Simulation summary

[r2SCAN meta-GGA] Fe6Co (space group R-3m): largest local moment = 2.88 μ_B, μ_0M = 2.53 T, magnitude of the spin polarisation of the Fermi-level density of states = 59 %, energy change from FM to the most stable non-FM ordering = 159 meV per magnetic atom
[r2SCAN meta-GGA] VCuAl2 (space group P4/mmm): bulk elastic modulus = 138 GPa